DFT (PBEsol) gives Cr<sub>2</sub>Hf<sub>3</sub>C<sub>2</sub>N<sub>3</sub> in R3m, rhombohedral a net magnetization of 0.3 μB/atom.
DFT (PBEsol) predicts that Al<sub>2</sub>Ir<sub>2</sub>FeMnTi<sub>2</sub> in P-4m2, tetragonal has a net magnetization of 0.1 μB/atom.